| Compound | Case | Method | Remark | Bader charge of the reacting Co atom at the transition state [e] | Bader charge of the reacting O atom at the transition state [e] | Bader charge of the reacting Hf atom at the transition state [e] | Bader charge of the reacting N atom at the transition state [e] |
|---|---|---|---|---|---|---|---|
| clean cobalt (0001) surface | reaction [C5H7O2]* + Hf(NMe2)4 → NMe2* + [C5H7O2]Hf(NMe2)3* (Hf(NMe2)4 = tetrakis(dimethylamido)hafnium) at a full inhibitor layer of acetylacetone (enol) (bound by Hacac → C5H7O2* + ½ H2; 2.7 per nm²), 1.47 nm² periodic slab model | r2SCAN+rVV10 | an unconfirmed saddle | 0.32 | -1.28 | 2.45 | -1.13 |